Calculations on rhombohedral Sr2Ir3Sn (R-3m, no. 166) with r²SCAN yield a size of the Ir NMR quadrupolar coupling CQ of 358 MHz and a frequency of the uppermost Ir NQR line of 179 MHz.

Calculations on the 193Ir Mössbauer spectrum of Li2Hg2IrO6 (C2/m) with r²SCAN yield an Ir Mössbauer ΔEQ of 4.43 mm/s, a principal component of the electric field gradient at the iridium site of 28.2 ×10²¹ V/m² and a (Vxx − Vyy)/Vzz at the Ir site of 0.34.

Calculations on vanadium on the Sn site in tetragonal Ag2CdSnS4 (I-42m, no. 121) with DD-RSH-CAM yield a (0/-1) acceptor level above the valence band of 0.69 eV.

Calculations on the 193Ir Mössbauer spectrum of CoRu4Ir4 (I4/mmm) with r²SCAN yield an Ir Mössbauer ΔEQ of 0.63 mm/s, a principal component of the electric field gradient at the iridium site of 3.96 ×10²¹ V/m² and a (Vxx − Vyy)/Vzz at the Ir site of 0.39.